{"compound": "MgCdZn₄O₆", "space_group": "P2/m, monoclinic", "method": "DFT-PBEsol", "mean atomic volume [Å^3/atom]": 10.3}
{"compound": "HgZn₂Sn", "space_group": "F4̄3m, cubic", "method": "RPBE", "mean atomic volume [Å^3/atom]": 21.5}
{"compound": "HfTaNb₂C₄", "space_group": "C2/m, monoclinic", "system": "-1% biaxial strain parallel to (001)", "method": "DFT-PBEsol", "mean atomic volume [Å^3/atom]": 11.1}
{"compound": "Nb₂WVO₈", "space_group": "C2/m, monoclinic", "system": "+0.8% biaxial strain parallel to (100)", "method": "MACE-MPA-0 (machine-learned potential)", "remark": "not the ground state; doubtful: it relaxed to a cell whose proportions differ from the given one's by over 8%", "mean atomic volume [Å^3/atom]": 12.2}